First-principles data

the breakup of free Cr(OH)2⁺ into the OH⁺ fragment ion and its neutral partner Cr(OH) was studied in ωB97M-V//ωB97X-D3(BJ) (remark: not checked against measurements), where its dissociation energy at 0 K equals 8.97 eV.
an isolated pair of neutral Kr and Ag atoms (lowest electronic state found, classical scattering by the repulsive part of the potential, by centre-of-mass energy) was studied in scalar-relativistic PBE0 (remark: not checked against measurements), where its momentum-transport cross section for collisions at 100 eV equals 4.74 Å², its momentum-transport cross section for collisions at 300 eV equals 3.04 Å², its momentum-transport cross section for collisions at 1000 eV equals 1.72 Å² and its momentum-transport cross section for collisions at 3000 eV equals 0.893 Å².
Within HSE06 + Boltzmann transport with a constant mean free path, LuAl (space group Pbcm) (r2SCAN structure, axes c < a < b) (remark: the same calculation in r2SCAN missed its lab check; the mean Hall coefficient's sign depends on the scattering that is assumed) is found to have an ordinary low-field Hall coefficient RH for B ∥ a at 295 K (negative for electrons) of 1.57 ×10⁻¹⁰ m³/C, an ordinary Hall effect (OHE) coefficient in a weak b-axis magnetic field at 295 K (negative for electrons) of -0.962 ×10⁻¹⁰ m³/C, a RH (ordinary, B → 0, B ∥ c, T = 295 K, negative if electron-like) of 1.78 ×10⁻¹⁰ m³/C and an ordinary RH at 295 K (low-field limit, directional average, negative if electron-like) of 0.797 ×10⁻¹⁰ m³/C.
Ta_i in wurtzite aluminum nitride (space group P63mc, hexagonal) (charge state +5, free-carrier scattering neglected, defect concentration 1 × 10²⁰ cm⁻³, T = 300 K, RTA) was studied in PBEsol (partly with r2SCAN force constants) + T-matrix and Boltzmann transport (remark: the same calculation in r2SCAN missed its lab check on dopants that give free carriers; the defect's scattering is probably a little low), where its vibrational frequency below which modes carry 50% of the phonon heat flux equals 4.2 THz and its phonon mean free path (MFP) at which cumulative κ reaches 50% of the total equals 72 nm.
polar orthorhombic (Pca21) HfO2 with Ce on 12.5% of the cation sites (cell and ions relaxed to zero stress, single Hf28Ce4O64 SQS cell) was studied in r2SCAN (remark: not checked against measurements), where its ε∞ (mean) equals 5.01.
Within r2SCAN+rVV10, the reaction MoO2Cl2 → MoO2Cl* + Cl* at a full inhibitor layer of trimethoxy(propyl)silane (bound by Si(nPr)(OMe)3 + H* → SiC5H13O2* + CH4O; 2.5 per nm²), less one molecule per cell, on amorphous HfO2 with 6.7 OH per nm² (1.19 nm² cell) (remark: not checked against measurements; from a constrained structure, not a true saddle; one patch of a glass that a learned potential made) is found to have a transition-state energy referenced to the reactants at infinite separation of -1.24 eV, an Ea from the adsorbed state of 0.28 eV and an increase in TS energy caused by the inhibitor, relative to the uninhibited surface, each at its best site of 0.50 eV.
The band of the symmetric C-H stretch of CH2 bonded to two C (mixed with the symmetric C-H stretch of CH2 bonded to C and Si; one mode per cell) at the reacting site after the step Si-H* + Si(nPr)Cl3 → Si-Si(nPr)Cl2* + HCl on Si(100)-(2×1) with the dangling bond of each dimer atom saturated by H (lateral cell size 1.2 nm²) was studied in rev-vdW-DF2 (remark: not checked against measurements; the product may have lower forms), where its out-of-plane IR intensity per cell equals 3.3 km/mol.
Within ωB97X-D3(BJ), the vapor-phase oxidative addition reaction between Ir(acac)(CO) and CH4 yielding IrH(acac)(CH3)(CO) (acac: acetylacetonate) is found to have a q_Hirshfeld(Ir) in the product of 0.27 e.
Within r2SCAN-D4//ωB97X-D3(BJ), the gas-phase dissociative electron attachment e⁻ + MoCl4(OiPr) → MoCl4⁻ + OiPr (remark: not checked against measurements) is found to have a thermodynamic threshold energy at 0 K of -0.04 eV.
Within RPBE//rev-vdW-DF2, the elementary step HCl* → Cl* + H* on O/Mo(110) (O precoverage 10.7 nm⁻²) (simulation cell of 1.12 nm² in the surface plane) (remark: not checked against measurements; an adsorbed state may be short-lived; the layer rearranges into a lower form than its reference; the layer has a lower arrangement that the search missed) is found to have a surface reaction energy ΔE, each adsorbate in its own cell of -1.38 eV.
the aqueous oxidation of the Si-P bond of SiH2(OH)-PH2 (a cluster model of phosphorus-doped silicon) by H2O2 (with 3 extra water molecules treated explicitly, 1 mol L⁻¹ etchant, oxidation via a multistep mechanism) was studied in LC-ωPBE-D3(BJ)/SMD//B3LYP-D4 (remark: this method missed its lab check; leaves out a competing branch in which the oxidant splits), where its activation free energy at 25 °C (largest rise from the reactants or any earlier minimum) equals 125.2 kJ mol⁻¹ and its lg(k/s⁻¹) per bond from Eyring theory at 25 °C and c(etchant) = 1 mol/L equals -9.1.
Within r2SCAN, an O atom (bonded to 3 Ga and 1 Zn; 3.44 Å from the defect) at an O vacancy holding two H (charge +2; as one H on metal and a hydroxyl; the missing O was bonded to 2 Ga and 1 Zn; nearest metals Ga at 1.7 Å, Zn at 1.9 Å, Ga at 2.5 Å, Ga at 3.1 Å and In at 3.5 Å) in amorphous 1:3:2 indium-gallium-zinc oxide (remark: not checked against measurements; a learned potential made the glass; without the cell's charged background, about 0.2 eV higher per unit of positive charge; with the core hole its sign may differ) is found to have an initial-state contribution to the O 1s binding energy shift from the average over O atoms in the defect-free film of 0.20 eV and an O 1s BE shift (initial state only, same atom, defective minus pristine) of 0.01 eV.
the reaction CH2CHCHCH2* + O* → CH2CHCCH2* + OH* on the Ir(211) surface was studied in rev-vdW-DF2, where its C-H bond length in the transition state (breaking bond) equals 1.68 Å, its H–O distance in the transition state, forming bond equals 1.06 Å, its absolute value of the transition-state imaginary frequency, frozen slab equals 166 1/cm, its net QTAIM charge on the adsorbate in the transition state equals -0.62 e and its E_ZPE(TS) − E_ZPE(IS) equals -0.08 eV.
A C atom (bonded to 3 H and N; one of 2 alike) of intact adsorbed HNMe2 on dehydrated a-SiO2 (strained, exposed Si sites, 1.4 free OH nm⁻²) (surface concentration Γ = 0.69 nm⁻²) was studied in r2SCAN ΔSCF on r2SCAN+rVV10 geometries (remark: its lab check passed, but had no case like this; one small patch, and a learned potential made the glass; the surface is metastable, as it has a lower form), where its C 1s BE (vs. E_vac of the adsorbate-free surface, one-point calibration to experiment) equals 292.54 eV.
An O atom (bonded to 1 In and 3 Zn; 3.66 Å from the defect) at an O vacancy holding one H (charge -1; as H on metal; the missing O was bonded to 1 In, 1 Ga and 1 Zn; nearest metals Zn at 1.5 Å, Ga at 1.9 Å, In at 2.2 Å, Zn at 2.7 Å and In at 3.1 Å) in a-InGaZnO4 at a low density of 5.24 g/cm³ was studied in HSE06 on r2SCAN geometries (remark: such values missed their lab check; a learned potential made the glass; metals trap two of the electrons, and in HSE06 such forms are almost never as stable as charge +1), where its ¹⁷O NMR quadrupolar coupling parameter C_Q equals 2.66 MHz.
SiCl3OC(CH3)(CHC(CH3)(O)) on the Si-terminated IrSi(011) surface (b < a < c) was studied in detailed balance with unit sticking on optB88-vdW//rev-vdW-DF2 (remark: the same calculation in rev-vdW-DF2 missed its lab check on binding energies; a lower, chelated state may have been missed), where its log10 of the rate constant for desorption in s⁻¹ at 200 °C equals -5.1, its log10 of the rate constant for desorption in s⁻¹ at 300 °C equals -0.9 and its log10 of the rate constant for desorption in s⁻¹ at 400 °C equals 2.1.
Within r2SCAN ΔSCF on r2SCAN+rVV10 geometries, a Zr atom (in C9H24N3Zr; bonded to 3 N, and to 2 O of the surface) of the adsorbed product of the step O-H* + Zr(NEtMe)4 → O-Zr(NEtMe)3* + HNEtMe on hydroxylated (-111) surface of monoclinic ZrO2 with 4.5 bridging OH groups per nm² (surface concentration Γ = 0.75 nm⁻²) (remark: its lab check passed, but had no case like this; its calibration, in a metal, may not carry over; the product may have lower forms; less sure for a transition metal in a compound) is found to have a Zr 3d5/2 BE (vs. E_vac of the adsorbate-free surface, one-point calibration to experiment) of 185.27 eV.
Within r2SCAN+rVV10, Mo(CO)6 on the (0001) face of β-Si3N4 with surface densities of 6.0 nm⁻² F and 6.0 nm⁻² NH (0.67 intact molecules per nm²) is found to have a deformation energy of the surface of 0.00 eV, an adsorbate preparation energy of 0.00 eV, an interaction term of the adsorption energy, with adsorbate and surface in their deformed geometries of -0.54 eV and a nonlocal dispersion component of E_ads of -0.34 eV.
Within optB88-vdW//rev-vdW-DF2, the reaction SiBr2I* → SiBrI* + Br* on Si-terminated tetragonal WSi2(112) (remark: the same calculation in rev-vdW-DF2 missed its lab check; the saddle is mainly another motion than the bond's breaking) is found to have an activation energy from the adsorbed reactant of 0.19 eV.
an isolated pair of neutral Al and Ru atoms (lowest electronic state found, relative to the separate atoms) was studied in scalar-relativistic ωB97M-V (remark: not checked against measurements), where its pair potential V(r) at r = 0.2 Å equals 10433.1 eV, its pair potential V(r) at r = 0.25 Å equals 6393.9 eV, its pair potential V(r) at r = 0.3 Å equals 4181.5 eV, its pair potential V(r) at r = 0.35 Å equals 2896.2 eV, its pair potential V(r) at r = 0.4 Å equals 2083.5 eV and its pair potential V(r) at r = 0.45 Å equals 1502.0 eV.
Within r2SCAN-D4//ωB97X-D3(BJ), gas-phase SiFClI2 fragmenting into SiFI2 and atomic chlorine (remark: not checked against measurements) is found to have a ΔE_diss(0 K) of 4.41 eV.
Sc-doped wurtzite GaN with Sc on 25% of cation sites, confined to alternate (0001) planes (σ = 0, Ga36Sc12N48 cell, uniform +P → layered hexagonal → −P switching) was studied in r2SCAN, where its spontaneous polarisation along c, taken as half the switched charge equals 121.8 μC/cm2.
the reactant complex of the gas-phase reaction Ru(tmm)(CO)2 + SiH3NHSiH3 → RuH(N(SiH3)2)(tmm)(CO)2 (singlet; second reactant: a molecular model of an imide bridge; surface modeled: silicon nitride; tmm: trimethylenemethane) was studied in PBE0-D3(BJ)//ωB97X-D3(BJ) (remark: not checked against measurements), where its relative enthalpy at 298 K (vs. separated reactants) equals -124.1 kJ mol⁻¹.
Within transition-state theory on rev-vdW-DF2//r2SCAN+rVV10, the reaction O-[C4H12NSi]* + WCl5 → O-WCl4* + [C4H12NSi]Cl at a full inhibitor layer of bis(dimethylamino)dimethylsilane (bound by SiMe2(NMe2)2 + H* → SiC4H12N* + C2H7N; 1.8 per nm²), less one molecule per cell, on a-Al2O3 (7.2 OH/nm²) (10 Pa gas pressure, 1.11 nm² cell) (remark: not checked against measurements; an unconfirmed saddle; one patch of a glass that a learned potential made; other bonds change too; the slab has a lower form; with estimated vibrations) is found to have a common logarithm of the forward reaction rate coefficient (per second, from the adsorbed state) at 400 °C of 6.6.